Mg4HgZnTe6 (P3m1); B3LYP; lowest optical phonon at the zone centre (negative if imaginary) 19.98 cm⁻¹